Calculated properties

With rev-vdW-DF2, we obtain for a neutral H interstitial in WTa2Zr2C5 (No. 12) (30 atoms per supercell, pure elements as reference) (remark: doubtful: it includes the strain energy of another functional's geometry) a ΔE_f of 1.64 eV. Calculations on a Zr-for-Hf substitution (14-fold site) in AlRu4Hf3 (No. 166) (1/12 substitution) with PBEsol yield a density of states N(E) averaged over approximately E_F ± 0.4 eV of 0.408 states/eV per atom. Calculations on TiZrGe (No. 139) with PBEsol (remark: without LO-TO splitting) yield a highest phonon wavenumber at q = 0 (without LO–TO splitting) of 306 cm-1. With r²SCAN+rVV10, we obtain for the (010) surface of NbCo (Pnma) (5.9 Å film) a density of states N(E) averaged over approximately E_F ± 0.2 eV of 0.989 states/eV per atom. Calculations on Pt2RhB (No. 59) with r2SCAN yield a formation energy from the elements of -0.21 eV per atom. With SCAN+rVV10, we obtain for the (100) surface of Nb2Rh (I4/mcm) (12.4 Å film) a WF of 3.96 eV. With SevenNet-0 (machine-learned potential), we obtain for N substituting for O (next to 2 Pt and 1 Ti) in TiPtO4 (I41md) (1 in 24) an energy of substitution of 3.35 eV. With LDA, we obtain for a (110)-oriented Pd8Mg surface (No. 139) (11.7 Å thick) a density of states N(E) averaged over approximately E_F ± 0.2 eV of 1.330 states/eV per atom. Calculations on IrY4Si7 (No. 65) (short dopant–dopant distance) with r2SCAN (remark: doubtful) yield a defect–defect interaction energy (negative if attractive) of 3.040 eV. Calculations on Au2GeBi2 (No. 2) with SevenNet-l3i5 (machine-learned potential) yield a bulk elastic modulus of 55 GPa. Calculations on a neutral Y vacancy in Ga4InRhY (No. 123) (28 atoms per supercell, pure elements as reference) with PBEsol yield a ΔE_f of 2.91 eV. Calculations on a (101)-oriented Al3Ru2 surface (No. 139) (12.0 Å thick) with mTASK yield a WF of 3.22 eV. With r²SCAN+D3(BJ), we obtain for neutral antisite In on the Ga sublattice in GaInS2 (No. 186) (periodic cell with 32 atoms) a mean radial shift ⟨Δr⟩ of the defect's first neighbours (negative if inward) of 0.138 Å and a largest displacement magnitude among host-lattice atoms of 0.202 Å. With HISS, we obtain for the (010) surface of La2S3 (C2/m) (12.6 Å film) an ionization potential of 5.94 eV. Calculations on hafnon (hafnium silicate) with HSE06 yield a calculated largest energy gap near the Fermi level of 7.291 eV and a calculated energy gap between occupied and unoccupied states of 7.291 eV. Measurements on HfSiO4 (amorphous) find a band gap of 6.0 eV. Calculations on Tl4Cd8Ag4S15Cl (No. 8) with HSE06 (remark: doubtful) yield a calculated largest energy gap near the Fermi level of 0.771 eV and a largest local magnetic moment (spin contribution) of 0.000 μB. Calculations on the (110) surface of Ta3Mo3C4 (P4mm) (8.8 Å film) with SG4 yield a WF of 3.86 eV. Calculations on a neutral S vacancy (site 1 of 3) in Zn3HgS3Te (No. 160) (periodic cell with 32 atoms) with LDA yield a calculated energy gap between occupied and unoccupied states of 0.000 eV. With PBEsol, we obtain for V substituting for Cr in Rb2NaCrCl6 (Fm-3m) (1 in 4) a lattice parameter along the a axis of 10.06 Å, a mean dopant–neighbour distance over the 6 closest atoms of 2.356 Å and a volume change per atom of 0.313 %. With r²SCAN-L, we obtain for a neutral O interstitial in Ca2Sr3Sb3 (No. 193) (periodic cell with 32 atoms) a density of states N(E) averaged over approximately E_F ± 0.4 eV of 0.218 states/eV per atom. Calculations on Pt12Co2Ni (I4/m) with r2SCAN yield a formation energy from the elements of -0.08 eV per atom. Calculations on Ti substituting for As in BaZrAs2O8 (P-3) (1 in 6) with r2SCAN yield a net spin magnetisation per cell of 1 μB and a largest local magnetic moment (spin contribution) of 0.484 μB. With r2SCAN, we obtain for a (100)-oriented NiRhLaSi2 surface (No. 119) (6.1 Å thick) a mean distance to the closest neighbouring atom of 2.459 Å, a slab thickness between the outermost nuclei of 4.393 Å and a shortest interatomic distance of 2.244 Å. Calculations on a two-dimensional structure of Ti3Se2 (No. 139) (2 ML) with LDA yield a density of states N(E) averaged over approximately E_F ± 0.2 eV of 0.486 states/eV per atom. With PBEsol, we obtain for a (100)-oriented rubidium metaphosphate surface (No. 14) (11.9 Å thick) an electron affinity (EA) of 1.24 eV. Calculations on a Ga-for-Sn substitution in SnAuPd2 (No. 123) (1/8 substitution) with r2SCAN yield a lattice parameter along the a axis of 4.154 Å, a c of 3.856 Å, a mean dopant–neighbour distance over the 12 closest atoms of 2.824 Å and a volume change per atom of -1.117 %. Calculations on a (001)-oriented VGe2O6 surface (No. 15) (10.4 Å thick) with HSE06 yield a net spin moment of 0.11 μB/atom. Calculations on an I-for-S substitution (site 1 of 2) in Zn5S2SeTe2 (No. 8) (1/6 substitution) with HSE06 yield a calculated largest energy gap near the Fermi level of 1.921 eV and a calculated energy gap between occupied and unoccupied states of 0.000 eV. With PBEsol, we obtain for a neutral Ni vacancy in GaNi2Ti2 (No. 127) (30 atoms per supercell, pure elements as reference) a ΔE_f of 1.06 eV. With r²SCAN+rVV10, we obtain for Nb2NiSi2 (C2/m) a density of states N(E) averaged over approximately E_F ± 0.4 eV of 0.313 states/eV per atom. With SevenNet-l3i5 (machine-learned potential), we obtain for a Si-for-Ga substitution (site 2 of 4) in Ga4In4SeTe7 (No. 6) (1/8 substitution) (remark: doubtful: it includes the strain energy of another functional's geometry) an energy of substitution of 1.06 eV. With r2SCAN, we obtain for the (101) surface of V3B2 (P4/mbm) (5.3 Å film) a density of states N(E) averaged over approximately E_F ± 0.2 eV of 0.651 states/eV per atom.